Simulation summary

crystal & case & theory & remark & result \\
\hline
an S vacancy near the interface of amorphous SiO2 on monolayer MoS2 & 1.5 Å into the monolayer MoS2 from interface 1, at a site bonded to 3 Mo & HSE06+D3(BJ) & one site in one model; a broken-symmetry spin state; this method missed its lab check & isotropic Mo-95 hyperfine coupling of the atom with the most spin (charge state -1) 39.8 MHz \\
near-interface Mo_Al in an a-Al$_{2}$O$_{3}$/a-InGaZnO$_{4}$ stack & 0.6 Å from interface 2 in a-Al$_{2}$O$_{3}$, coordinated by 4 O & HSE06 & one site in one model; this method missed its lab check & isotropic Mo-95 hyperfine coupling of the atom with the most spin (charge state +2) 100.9 MHz \\